Calculated properties

Zn4SeO3 (P-43m) | GGA-PBE | enthalpy of mixing ΔH_mix from the F-43m end members ZnSe and ZnO: 132.6 meV atom⁻¹